r²SCAN run on BaTa2Se3S3 (space group Cm) (remark: doubtful: the cell and its end members may not have kept one structure) finished: alloy formation enthalpy from the C2/m parent compounds BaTa2S6 and BaTa2Se6 = -11.20 meV atom⁻¹